crystal & case & method & result \\
\hline
H$_2$* → 2 H* on CH$_2$CHCH$_2$-precovered Mo(110) (2.7 CH$_2$CHCH$_2$/nm²) & slab area 1.12 × 10⁻¹⁴ cm² per cell & rev-vdW-DF2 & H-H distance in the transition state (breaking bond) 0.99 Å; magnitude of the transition state's imaginary frequency (rigid slab) 368 cm-1; net Bader charge on the adsorbate in the transition state -0.31 e; zero-point correction to the forward barrier -0.06 eV \\
the reaction H2* + Br* → HBr* + H* on Al-terminated Al3Ta(110) & - & rev-vdW-DF2 & H-H distance in the transition state (breaking bond) 2.36 Å; H-Br distance in the transition state (forming bond) 1.46 Å; magnitude of the transition state's imaginary frequency (rigid slab) 106 cm-1; net Bader charge on the adsorbate in the transition state -0.92 e; zero-point correction to the forward barrier 0.00 eV \\
the reaction H2* → 2 H* on Ru(0001) precovered with 1.9 dmbd per nm² & 1.59 nm² cell, dmbd: 2,3-dimethylbutadiene & rev-vdW-DF2 & H-H distance in the transition state (breaking bond) 1.06 Å; magnitude of the transition state's imaginary frequency (rigid slab) 473 cm-1; net Bader charge on the adsorbate in the transition state -0.14 e \\
reaction H2* → 2 H* on Al-terminated RuAl(100) precovered with 1.9 tmm per nm² & 1.07 nm² cell, tmm: trimethylenemethane & rev-vdW-DF2 & H-H distance in the transition state (breaking bond) 1.06 Å; magnitude of the transition state's imaginary frequency (rigid slab) 1159 cm-1; net Bader charge on the adsorbate in the transition state -0.56 e; zero-point correction to the forward barrier -0.01 eV \\